PET-MAD-S 1.6 (machine-learned potential) run on rock-salt VC [Fm-3m] finished: highest Γ-point phonon frequency of the simulation cell = 601.5 cm^-1
r2SCAN+rVV10 run on PbMgSSe [P6̄m2] finished: lowest zone-center optical phonon frequency (negative if imaginary) = 36.42 cm^-1